Calculated properties

## AgCo2GaF8 [Cmmm]
LDA results
remark: not the ground state
max. atomic spin moment m_s: 2.565 μ_B

## Al4As3P [P3m1], (11-20) slab, 4.0 Å film
r²SCAN results
ionisation energy: 6.0 eV